PET-OMAD-S (machine-learned potential) predicts that Na₄HF₃ [Pm3̄m] has a cell volume per atom of 12.8 Å^3/atom.